According to DFT-r2SCAN, LaMgCu2Zn (I-4m2) has a field gradient Vzz (La) of 2.67 ×10²¹ V/m², a field gradient's asymmetry (La) of 0.00, a quadrupole coupling size (La) of 13.3 MHz, a highest NQR line (La) of 2.85 MHz, a field gradient Vzz (Mg) of -0.83 ×10²¹ V/m² and a field gradient's asymmetry (Mg) of 0.00.
According to DFT-r2SCAN, MnFe3Al2 (Cmmm) has a field gradient Vzz (Mn) of -4.13 ×10²¹ V/m², a field gradient's asymmetry (Mn) of 0.63, a quadrupole coupling size (Mn) of 33.0 MHz, a highest NQR line (Mn) of 9.28 MHz, a field gradient Vzz (Al) of -0.94 ×10²¹ V/m² and a field gradient's asymmetry (Al) of 0.06.
According to DFT-r2SCAN, La3RhGa3Sn2 (P-62m) has a field gradient Vzz (La) of -4.52 ×10²¹ V/m², a field gradient's asymmetry (La) of 0.76, a quadrupole coupling size (La) of 22.5 MHz, a highest NQR line (La) of 4.53 MHz, a field gradient Vzz (Rh) of -0.12 ×10²¹ V/m² and a field gradient's asymmetry (Rh) of 0.00.
At the r²SCAN+rVV10 level, Cs2MgGeTe4 (I-42m) shows a field gradient Vzz (Cs) of 9.59 ×10²¹ V/m², a field gradient's asymmetry (Cs) of 0.36, a quadrupole coupling size (Cs) of 0.795 MHz, a highest NQR line (Cs) of 0.168 MHz, a field gradient Vzz (Mg) of -0.77 ×10²¹ V/m² and a field gradient's asymmetry (Mg) of 0.00.
According to r²SCAN+rVV10, C9H17NO2 (P-1) has a field gradient Vzz (N) of 2.53 ×10²¹ V/m², a field gradient's asymmetry (N) of 0.21, a quadrupole coupling size (N) of 1.25 MHz and a highest NQR line (N) of 1.01 MHz.
At the DFT-r2SCAN level, CoNi2 (C2/m) shows a field gradient Vzz (Co) of -1.48 ×10²¹ V/m², a field gradient's asymmetry (Co) of 0.89, a quadrupole coupling size (Co) of 15.0 MHz and a highest NQR line (Co) of 2.95 MHz.
At the DFT-r2SCAN level, CuCoAlSe4 (P4122) shows a field gradient Vzz (Cu) of -1.17 ×10²¹ V/m², a field gradient's asymmetry (Cu) of 0.81, a quadrupole coupling size (Cu) of 6.20 MHz, a highest NQR line (Cu) of 3.42 MHz, a field gradient Vzz (Co) of -0.82 ×10²¹ V/m² and a field gradient's asymmetry (Co) of 0.51.
At the DFT-r2SCAN level, Ag7InF12 (R-3) shows a field gradient Vzz (In) of -3.38 ×10²¹ V/m², a field gradient's asymmetry (In) of 0.00, a quadrupole coupling size (In) of 63.1 MHz and a highest NQR line (In) of 10.5 MHz.
At the r²SCAN+rVV10 level, Cs2CeAg2Te4 (C2/m) shows a field gradient Vzz (Cs) of -4.73 ×10²¹ V/m², a field gradient's asymmetry (Cs) of 0.06, a quadrupole coupling size (Cs) of 0.392 MHz, a highest NQR line (Cs) of 0.084 MHz, a field gradient Vzz (Ag) of -1.16 ×10²¹ V/m² and a field gradient's asymmetry (Ag) of 0.38.
According to DFT-r2SCAN, Cd3SiO5 (P4/nmm) has a field gradient Vzz (Si) of -1.18 ×10²¹ V/m² and a field gradient's asymmetry (Si) of 0.00.
At the r²SCAN+rVV10 level, K2AsH (Cmcm) shows a field gradient Vzz (K) of -0.34 ×10²¹ V/m², a field gradient's asymmetry (K) of 0.41, a quadrupole coupling size (K) of 0.498 MHz, a highest NQR line (K) of 0.256 MHz, a field gradient Vzz (As) of 28.7 ×10²¹ V/m² and a field gradient's asymmetry (As) of 0.00.
At the DFT-r2SCAN level, V5Ga4 (I4/mmm) shows a field gradient Vzz (Ga) of -6.72 ×10²¹ V/m², a field gradient's asymmetry (Ga) of 0.58, a quadrupole coupling size (Ga) of 27.8 MHz and a highest NQR line (Ga) of 14.7 MHz.
According to r²SCAN+rVV10, LiAsTe2 (Cc) has a field gradient Vzz (Li) of 0.065 ×10²¹ V/m², a field gradient's asymmetry (Li) of 0.25, a quadrupole coupling size (Li) of 0.063 MHz, a highest NQR line (Li) of 0.032 MHz, a field gradient Vzz (As) of -11.7 ×10²¹ V/m² and a field gradient's asymmetry (As) of 0.36.
According to DFT-r2SCAN, Zr4IrSi (P4/mcc) has a field gradient Vzz (Zr) of 6.82 ×10²¹ V/m², a field gradient's asymmetry (Zr) of 0.71, a quadrupole coupling size (Zr) of 29.0 MHz, a highest NQR line (Zr) of 8.06 MHz, a field gradient Vzz (Si) of 4.78 ×10²¹ V/m² and a field gradient's asymmetry (Si) of 0.00.
At the DFT-r2SCAN level, Y11Al2Ge8 (I4/mmm) shows a field gradient Vzz (Al) of 1.54 ×10²¹ V/m², a field gradient's asymmetry (Al) of 0.73, a quadrupole coupling size (Al) of 5.45 MHz and a highest NQR line (Al) of 1.51 MHz.
At the DFT-r2SCAN level, Hf2Ni3Ag (P4mm) shows a field gradient Vzz (Ag) of -4.22 ×10²¹ V/m² and a field gradient's asymmetry (Ag) of 0.00.
According to DFT-r2SCAN, Sb2O5 (Cmmm) has a field gradient Vzz (Sb) of -12.7 ×10²¹ V/m², a field gradient's asymmetry (Sb) of 0.67, a quadrupole coupling size (Sb) of 167 MHz and a highest NQR line (Sb) of 46.8 MHz.
At the r²SCAN+rVV10 level, SbH2Cl6 (C2/c) shows a field gradient Vzz (Sb) of 7.18 ×10²¹ V/m², a field gradient's asymmetry (Sb) of 0.44, a quadrupole coupling size (Sb) of 94.3 MHz, a highest NQR line (Sb) of 27.3 MHz, a field gradient Vzz (H) of 2.33 ×10²¹ V/m² and a field gradient's asymmetry (H) of 0.01.
According to DFT-r2SCAN, Ag8Te2S (C2/m) has a field gradient Vzz (Te) of 20.0 ×10²¹ V/m², a field gradient's asymmetry (Te) of 0.81, a field gradient Vzz (S) of -5.32 ×10²¹ V/m², a field gradient's asymmetry (S) of 0.80, a quadrupole coupling size (S) of 8.92 MHz and a highest NQR line (S) of 4.92 MHz.
According to DFT-r2SCAN, Ta6Mn5Co (Immm) has a field gradient Vzz (Co) of 0.68 ×10²¹ V/m², a field gradient's asymmetry (Co) of 0.13, a quadrupole coupling size (Co) of 6.89 MHz and a highest NQR line (Co) of 1.47 MHz.
At the DFT-r2SCAN level, RhInSn3 (C2/m) shows a field gradient Vzz (Rh) of 1.22 ×10²¹ V/m², a field gradient's asymmetry (Rh) of 0.20, a field gradient Vzz (In) of 14.9 ×10²¹ V/m², a field gradient's asymmetry (In) of 0.43, a quadrupole coupling size (In) of 278 MHz and a highest NQR line (In) of 45.6 MHz.
At the DFT-r2SCAN level, TaPd5 (Cmmm) shows a field gradient Vzz (Ta) of -3.92 ×10²¹ V/m², a field gradient's asymmetry (Ta) of 0.05, a quadrupole coupling size (Ta) of 301 MHz and a highest NQR line (Ta) of 64.5 MHz.
According to DFT-r2SCAN, RbNa2Cu3As2 (R-3m) has a field gradient Vzz (Rb) of -1.58 ×10²¹ V/m², a field gradient's asymmetry (Rb) of 0.00, a quadrupole coupling size (Rb) of 5.09 MHz, a highest NQR line (Rb) of 2.54 MHz, a field gradient Vzz (Na) of 0.94 ×10²¹ V/m² and a field gradient's asymmetry (Na) of 0.00.
At the DFT-r2SCAN level, La12InSi5 (Immm) shows a field gradient Vzz (In) of 5.99 ×10²¹ V/m², a field gradient's asymmetry (In) of 0.92, a quadrupole coupling size (In) of 112 MHz and a highest NQR line (In) of 17.3 MHz.